DFT results

* SnSeTe, sheet: SevenNet-l3i5 (machine-learned potential) (remark: without LO-TO splitting) highest Γ-point phonon frequency 219 1/cm
* trigonal BaSnCO in P3m1, #156: PBEsol (remark: without LO-TO splitting) highest Γ-point phonon frequency 491 1/cm
* B2NP in R3m, +2% biaxial strain in the (0001) plane, other dimensions held: LDA (remark: without LO-TO splitting) highest Γ-point phonon frequency 1009 1/cm
* tetragonal Si3C in P-4m2, #115, +2.4% biaxial strain in the (001) plane: LDA (remark: without LO-TO splitting) highest Γ-point phonon frequency 612 1/cm
* rhombohedral InGaS3 in R32, #155: MACE-MPA-0 (machine-learned potential) (remark: without LO-TO splitting) highest Γ-point phonon frequency 322 1/cm
* monoclinic Hf2Ta5N7 in C2/m, #12: PET-OMAD-S (machine-learned potential) (remark: without LO-TO splitting) highest Γ-point phonon frequency 638 1/cm
* BAs, sheet: PBE+D3(BJ) (remark: without LO-TO splitting) highest Γ-point phonon frequency 826 1/cm
* tetragonal NiCuAl2 in P4/mmm, #123: PBEsol (remark: without LO-TO splitting) highest Γ-point phonon frequency 361 1/cm
* cubic PtAl in Pm-3m, #221, on the lattice of CoAl: EAM (force field) (remark: without LO-TO splitting) highest Γ-point phonon frequency 277 1/cm
* trigonal NaInI4 in P3m1, #156: LDA (remark: doubtful; without LO-TO splitting) highest Γ-point phonon frequency 163 1/cm
* monoclinic CdZn2SeTe2 in Cm, #8: Stillinger-Weber (force field) (remark: without LO-TO splitting) highest Γ-point phonon frequency 306 1/cm
* tetragonal Ti2CN in P4/mmm, #123, at 8 GPa: PBEsol (remark: without LO-TO splitting) highest Γ-point phonon frequency 633 1/cm